Computed values

H(H₃C)₂Si–OSiF₃ was studied in CCSD(T) at the basis limit, where its Si-O bond energy equals 6.322 eV and its reaction energy with an F atom equals -0.542 eV.